DFT results

1. melt-quenched amorphous InGaZnO$_4$ (quench rate 270 K/ps), O atom (neighbours Zn at 1.92 Å (which has 4 O), Ga at 1.99 Å (5 O), In at 2.05 Å (4 O), Zn at 2.14 Å (5 O); 1.76 Å from the defect) at an O vacancy (charge +2; the missing O was bonded to 2 In and 2 Zn; nearest metals Zn at 1.6 Å, Zn at 1.9 Å, In at 2.5 Å, In at 2.6 Å and Ga at 3.0 Å), broadening = 1 eV, energy calibrated to expt. ZnO peak: r²SCAN with half a core hole (remark: not checked against measurements; a learned potential made the glass; includes a lasting rearrangement of the glass) absolute height of the 1st of 5 peaks in the oxygen K-edge absorption spectrum 1.03 Mb, maximum cross-section σ$_{max}$ of O K-edge absorption peak 2 of 5 0.82 Mb, σ$_{abs}$ at the 3rd of 5 O K-edge peaks 0.81 Mb, O K-edge absorption cross section at the 4th of 5 peaks 0.67 Mb, O K-edge absorption cross section at the 5th of 5 peaks 0.44 Mb
2. amorphous In-Ga-Zn oxide (In:Ga:Zn = 10:1:1), O atom (neighbours In at 2.09 Å (which has 5 O), In at 2.15 Å (5 O), In at 2.31 Å (5 O), In at 2.51 Å (5 O); 2.47 Å from the defect) at an O vacancy (charge +2; the missing O was bonded to 4 In; nearest metals In at 2.2 Å, In at 2.5 Å, In at 2.6 Å, In at 2.6 Å and In at 3.7 Å), 1 eV broadening, energy scale calibrated to ZnO's measured peak: r²SCAN with half a core hole (remark: not checked against measurements; a learned potential made the glass) absolute height of the 1st of 3 peaks in the oxygen K-edge absorption spectrum 1.24 Mb, maximum cross-section σ$_{max}$ of O K-edge absorption peak 2 of 3 0.79 Mb, σ$_{abs}$ at the 3rd of 3 O K-edge peaks 0.56 Mb
3. amorphous In-Ga-Zn oxide (In:Ga:Zn = 4:2:3), O atom (neighbours Ga at 1.82 Å (which has 4 O), In at 2.06 Å (5 O), In at 2.15 Å (5 O)), defect-free, quenched sample 4, 1 eV broadening, energy scale calibrated to ZnO's measured peak: r²SCAN with half a core hole (remark: not checked against measurements; a learned potential made the glass) absolute height of the 1st of 3 peaks in the oxygen K-edge absorption spectrum 0.90 Mb, maximum cross-section σ$_{max}$ of O K-edge absorption peak 2 of 3 0.85 Mb, σ$_{abs}$ at the 3rd of 3 O K-edge peaks 0.70 Mb
4. a-In–Ga–Zn–O with cation ratio In:Ga:Zn = 1:1:2, O atom (neighbours Ga at 1.80 Å (which has 4 O), Zn at 1.91 Å (4 O), Zn at 1.95 Å (4 O)), quenched sample no. 2, free of defects, convolved with a 1 eV broadening function, energies calibrated on the observed peak of ZnO: r²SCAN with a full core hole (remark: not checked against measurements; a learned potential made the glass) height of the only peak in the O K-edge absorption cross-section 0.95 Mb
5. non-crystalline In-Zn oxide of metal composition In:Zn = 1:3, O atom (neighbours Zn at 1.96 Å (which has 4 O), Zn at 1.99 Å (4 O), Zn at 2.06 Å (5 O), In at 2.12 Å (5 O)), quenched sample no. 2, free of defects, convolved with a 1 eV broadening function, energies calibrated on the observed peak of ZnO: LAK with a full core hole on r²SCAN geometries (remark: not checked against measurements; a learned potential made the glass) absolute height of the 1st of 2 peaks in the oxygen K-edge absorption spectrum 0.92 Mb, maximum cross-section σ$_{max}$ of O K-edge absorption peak 2 of 2 0.69 Mb
6. non-crystalline In-Ga oxide of metal composition In:Ga = 1:1, O atom (neighbours Ga at 1.81 Å (which has 4 O), In at 2.11 Å (6 O), In at 2.16 Å (6 O)), defect-free, quenched sample 2, rearranged to a lower-energy structure, broadened by 1 eV, energy axis aligned to the experimental ZnO peak: r²SCAN with half a core hole (remark: not checked against measurements; a learned potential made the glass) absolute height of the 1st of 3 peaks in the oxygen K-edge absorption spectrum 1.18 Mb, maximum cross-section σ$_{max}$ of O K-edge absorption peak 2 of 3 0.93 Mb, σ$_{abs}$ at the 3rd of 3 O K-edge peaks 0.89 Mb
7. amorphous In-Zn oxide (In:Zn = 1:1), O atom (of a hydroxyl; neighbours Zn at 2.08 Å (which has 4 O), Zn at 2.08 Å (4 O), Zn at 2.23 Å (4 O); H at 0.971 Å; 0.97 Å from the defect) at interstitial H (charge +1; as a hydroxyl; nearest metals Zn at 2.5 Å, Zn at 2.6 Å, Zn at 2.6 Å, Zn at 2.7 Å and Zn at 2.7 Å), 1 eV broadening, energy scale calibrated to ZnO's measured peak: r²SCAN with a full core hole (remark: not checked against measurements; a learned potential made the glass; the structure isn't a minimum in HSE06; includes a lasting rearrangement of the glass) absolute height of the 1st of 2 peaks in the oxygen K-edge absorption spectrum 1.71 Mb, maximum cross-section σ$_{max}$ of O K-edge absorption peak 2 of 2 0.56 Mb
8. a-In–Ga–Zn–O with cation ratio In:Ga:Zn = 5:1:6, O atom (of a hydroxyl; neighbours In at 2.10 Å (which has 4 O), In at 2.26 Å (6 O); H at 0.979 Å; 0.98 Å from the defect) at interstitial H (charge +1; as a hydroxyl; nearest metals Zn at 2.5 Å, Zn at 2.6 Å, In at 2.6 Å, In at 2.6 Å and In at 2.8 Å), broadening = 1 eV, energy calibrated to expt. ZnO peak: r²SCAN with half a core hole (remark: not checked against measurements; a learned potential made the glass) absolute height of the 1st of 3 peaks in the oxygen K-edge absorption spectrum 0.54 Mb, maximum cross-section σ$_{max}$ of O K-edge absorption peak 2 of 3 1.48 Mb, σ$_{abs}$ at the 3rd of 3 O K-edge peaks 0.59 Mb